* Zn4PtSr (P-6m2, hexagonal): DFT (r2SCAN) bulk resistivity times mean free path along the axis where the product is largest 15.4 ×10⁻¹⁶ Ω m²
* InCa2Ge2 (P4/mbm, tetragonal): DFT (r2SCAN) bulk resistivity times mean free path along the axis where the product is largest 24.5 ×10⁻¹⁶ Ω m²